{"formula": "SeI2O6", "sg": "C2/c", "xc": "HSE", "calculated minimum vertical gap between the valence and conduction bands [eV]": 3.25}
{"formula": "InIrO₅Ti", "sg": "P1̄", "xc": "r2SCAN+U", "calculated minimum vertical gap between the valence and conduction bands [eV]": 1.36}
{"formula": "Zn10Be3Te13", "sg": "R3", "xc": "HSE", "calculated minimum vertical gap between the valence and conduction bands [eV]": 2.74, "calculated band gap including spin-orbit coupling [eV]": 2.43}
{"formula": "Al₂MnO₅", "sg": "Cc", "xc": "HSE", "calculated minimum vertical gap between the valence and conduction bands [eV]": 3.21, "crystal density [g cm⁻³]": 4.39, "E_hull (compound itself excluded from the hull) [meV atom⁻¹]": 22}
{"formula": "Ge₆NaRb₇Si₂", "sg": "Pa3̄", "xc": "HSE", "calculated minimum vertical gap between the valence and conduction bands [eV]": 2.01}
{"formula": "Ac2Co3O9", "sg": "I23", "xc": "HSE", "calculated minimum vertical gap between the valence and conduction bands [eV]": 2.01}
{"formula": "ErZrSbO5", "sg": "P21/c", "xc": "r2SCAN+rVV10", "remark": "4f levels left out", "calculated minimum vertical gap between the valence and conduction bands [eV]": 0.98}
{"formula": "I₄KP₃", "sg": "P1̄", "xc": "HSE", "calculated minimum vertical gap between the valence and conduction bands [eV]": 2.34, "calculated band gap including spin-orbit coupling [eV]": 2.20}